wurtzite AlN (space group P63mc), Ca on Al's site next to Ge on Al's site, charge +1, spin 1/2, about C1 symmetry, nucleus: N with 4 Al at 1.86 to 1.91 Å, 2.78 Å from the atom with the most spin | DD-PBE0 on HSE06 geometries | a_iso(¹⁴N) 3.94 MHz | nitrogen-14 anisotropic hyperfine parameter (A∥ − a)/2 3.20 MHz | e²Qq/h (¹⁴N) -0.10 MHz | local spin population from Voronoi analysis 0.055 electrons
La impurity at the Σ9 (221)[1-10] symmetric tilt grain boundary in body-centered cubic Mo, solute swapped for a Mo atom 1.1 Å from the plane of the boundary, one per 0.89 nm² of boundary area | r2SCAN (remark: this method missed its lab check) | E_seg relative to a substitutional site in bulk Mo (negative if bound) -1.74 eV
4H-carborundum, missing carbon atom paired with a substitutional sulfur impurity at the carbon site, on a hexagonal C lattice site and a quasi-cubic C lattice site, respectively, total spin moment 0 μB in the +2 charge state and 1 μB in the +1 charge state | HSE06 (remark: such values missed their lab check) | Franck–Condon relaxation energy in charge state +2 after a vertical transition from charge state +1 0.67 eV | dimensionless Huang–Rhys coupling constant S for the defect relaxing in charge state +2 from its charge +1 geometry 23 | effective harmonic phonon energy of the q = +2 potential energy curve in the +2/+1 configuration coordinate diagram 26 meV | Franck–Condon relaxation energy in charge state +1 after a vertical transition from charge state +2 0.77 eV | dimensionless Huang–Rhys coupling constant S for the defect relaxing in charge state +1 from its charge +2 geometry 22 | effective harmonic phonon energy of the q = +1 potential energy curve in the +2/+1 configuration coordinate diagram 32 meV
TiN(100) (clean surface), surface Ti atom (bonded to 5 N, and to O of the adsorbate; 0.2 Å above the adsorbate-free surface's top heavy atom) beside intact adsorbed HCHO, adsorbed at an areal density of 0.86/nm² | PBEsol ΔSCF on r2SCAN+rVV10 geometries (remark: its lab check passed, but had no case like this) | Ti 2p3/2 binding energy shift relative to the substrate peak 0.61 eV
homogeneous gas reaction in which RuCl4 and SiH(CH3)3 swap ligands to yield RuHCl3 and SiCl(CH3)3 | ωB97X-D3(BJ) | newly formed Si–Cl bond distance in product 2 2.08 Å | Si-Cl Mayer BO (bond formed, product 2) 1.09 | Hirshfeld charge on Si in the second product 0.39 e
cubic CdMg3Te4 (space group P-43m), substitutional iridium impurity at the cadmium site, ordered alloy, elemental reference states for all atomic chemical potentials | rev-vdW-DF2 with HSE06 band edges (remark: not checked against measurements) | formation energy ΔE_f with the Fermi level at the center of the bandgap 3.49 eV | stable charge state q at midgap E_F 0.00 e
amorphous InGaZnO4 with 6.9 OH/nm², band of the O-H stretch of hydrogen-bonded OH bonded to Ga and In (one mode per cell) at the reacting site after the step O-H* + TiCl4 → O-TiCl3* + HCl, 1.2 nm² surface cell | rev-vdW-DF2 (remark: not checked against measurements; one small patch, and a learned potential made the glass; the product may have lower forms) | per-cell infrared absorption intensity for light polarized normal to the surface 40 km/mol
HfO2 on In2O3 (both amorphous), In atom (bonded to 4 O at 2.02 to 2.08 Å; 2.1 Å from the defect's centre; 3.7 Å into the amorphous In2O3 from the interface) at an O vacancy with added 2 H (charge +4; 5.2 Å into the amorphous In2O3 from the interface) in a stack | r2SCAN ΔSCF on HSE06 geometries (remark: atoms' shifts narrowly missed their lab check; one small model of the interface; includes a wider rearrangement of the stack; an unsure alignment; the passivant doesn't stay bonded at the defect) | In 3d core-electron binding energy shift (ΔCEBE), zeroed at the interior average of the amorphous In2O3 film without the defect 0.29 eV
shorted capacitor of tetragonal (P42/nmc) ZrO2 (100) between O-ended IrO2(100) electrodes, 8 cation planes thick, clamped to the polar phase's lattice, pseudocubic indices, fourfold axis in the plane along the polar phase's long axis, rutile IrO2 strained to fit the film, single domain, at the wider of its two interfaces | r2SCAN+rVV10 (remark: not checked against measurements; the film reconstructed here) | density of atomic contacts across the interface between film-side Zr and electrode-side Ir 15.0 per nm² | minimum distance between Zr in the film and Ir in the electrode 2.76 Å | mean contact distance between the film's zirconium and the electrode's iridium atoms 3.39 Å
Sb substituting for one Ti atom 2.8 Å beneath the Si/Ti-terminated (131) surface of C54 TiSi2, cell edges a₀ < b₀ < c₀, Sb sits off the site in the optimized structure | rev-vdW-DF2 (remark: a host atom moved far off its site) | Sb height above the topmost atoms of the clean surface -2.26 Å | distance of Sb from the ideal lattice position 0.96 Å | Sb–Si NN distance 2.58 Å | Sb–Ti NN distance 2.82 Å | Bader net atomic charge Q(Sb) -0.10 e | maximum atomic displacement d_max in the host 1.21 Å
cubic scandium(III) oxide (space group Ia-3), substitutional zirconium impurity at the scandium site paired with a substitutional aluminum impurity at the scandium site, charge -1, C1 symmetry, atom: the defect's Al, with 6 O as neighbours | PBEsol at r2SCAN's lattice | largest wavenumber from the one-atom partial Hessian (rest of the 80-site supercell frozen, one k-point) 419 1/cm
gaseous IrOCl(CO)3 | ωB97X-D3(BJ) (remark: a species has a lower, rearranged form) | net dipole moment 6.50 D
amorphous GaZnO_x (Ga/Zn = 1/5), Zn atom (bonded to 4 O; 3.90 Å from the defect) at an O vacancy (charge 0; the missing O was bonded to 4 Zn; nearest metals Zn at 1.5 Å, Zn at 1.5 Å, Zn at 1.9 Å, Zn at 2.4 Å and Zn at 3.4 Å) | LAK on r2SCAN geometries (remark: such values missed their lab check; a learned potential made the glass) | ⁶⁷Zn NMR quadrupolar coupling parameter C_Q -17.8 MHz
cleavage of hydrogen from surface-bound CH3NH, with CH2NH and H both staying adsorbed, on NiAl(100) terminated by aluminum | harmonic transition-state theory on RPBE//rev-vdW-DF2 (remark: the barrier may be too low, as DFT didn't follow the whole path) | log10 of the rate constant of the forward reaction in s⁻¹ at 200 °C 1.6 | log10 of the rate constant of the forward reaction in s⁻¹ at 300 °C 3.6 | log10 of the rate constant of the forward reaction in s⁻¹ at 400 °C 5.0 | log10 of the reverse rate constant in s⁻¹ at 300 °C, per site at unit coverages 2.7
vacancy-compensated Tm-doped Hf0.5Zr0.5O2 in the antipolar Pbca structure, 12.5% Tm on cation sites, 3.12% V_O on O sites, fully relaxed, single Hf14Zr14Tm4O62 SQS | HSE06 on r2SCAN+rVV10 geometries (remark: not checked against measurements) | ΔE relative to the polar Pca2_1 phase 0.6 meV per formula unit
SnS-type monolayer PbSnTe2 with Sn and Te in the upper half and Pb and Te in the lower half, paraelectric phase, on the ferroelectric lattice | PBEsol (remark: not checked against measurements; it has no polar well) | energy relative to the polar phase 0.00 meV per 4-atom cell